With LDA+U, we obtain for TbTl₃ (space group Pm3̄m, #221) (remark: not the ground state; doubtful: the cells may be in different spin or electronic states, so their differences needn't come from the stated change) a magnetic moment per atom of 1.5 μB per atom. With DFT (r2SCAN), we obtain for PdNi₄ (space group C2/m, #12) a magnetic moment per atom of 0.7 μB per atom. Calculations on a (101̄0) slab of BaCa₃Pd (~14 Å thick, indexed on the ordered crystal's axes, outermost Ba replaced by Eu) with hybrid DFT (HSE06) yield a magnetic moment per atom of 0.8 μB per atom. Calculations on CoCu₅Al₄ (space group C2/m, #12) with DFT (r2SCAN) yield a magnetic moment per atom of 0.2 μB per atom. Calculations on BaOsCoO₆ (space group P312, #149) with r²SCAN+rVV10 yield a magnetic moment per atom of 0.1 μB per atom. Calculations on NbNi₈ (space group I4/mmm, #139) with BEEF-vdW yield a magnetic moment per atom of 0.1 μB per atom. With DFT-PBEsol, we obtain for χ-Fe₅C₂ (0 0 1) (4.9 Å slab) a magnetic moment per atom of 1.4 μB per atom. With HSE12, we obtain for a nanosheet of cobalt(II) bromide (space group P3̄m1, #164) (2 ML) a magnetic moment per atom of 1.0 μB per atom. Calculations on Ni6Co8AlRu (space group I4/mmm) with DFT (LDA) yield a magnetic moment per atom of 0.9 μB per atom. Calculations on a (100) slab of BaNiO₂ (ca. 14 Å thick, outermost oxygen exchanged for sulfur) with DFT (r2SCAN) yield a magnetic moment per atom of 0.0 μB per atom. With DFT-PBEsol, we obtain for Co₅Ni (space group Pm, #6) (remark: doubtful: it relaxed to a cell whose proportions differ from the given one's by over 8%) a magnetic moment per atom of 1.4 μB per atom. With PBEsol+SOC, we obtain for Cs₂MnCl₆ (space group Fm3̄m, #225) a magnetic moment per atom of 0.3 μB per atom.